Simulation summary

formula, symmetry, system, theory, lowest q = 0 optical phonon frequency ν_opt (minus sign if imaginary) [cm^-1]
cubic Mg₄TeSe₃, Pm3̄m, +1% (111) biaxial strain, HISS, 59.82
rhombohedral CuAlTe₂, R3m, [11̄00] axis strained uniaxially by +4.5%, PBEsol, 37.65